Simulation summary

crystal, space group, system, functional, result
ZnHg2SSe2, #8, -, Stillinger-Weber (force field), bulk modulus 62 GPa
MoSeTe, -, "2D sheet, both in-plane lattice constants changed by +1.5%", DFT-PBE, calculated smallest direct gap 0.277 eV
Ga2RhRu, #123, -, PET-OMat-S (machine-learned potential), volume 13.9 Å³ per atom
2H-SiC, P63mc, -0.75% biaxial strain in the (10-10) plane, Vashishta (force field), "energy relative to the unstrained cell 1.560 meV/atom; mean in-plane stress, positive in tension -3.300 GPa"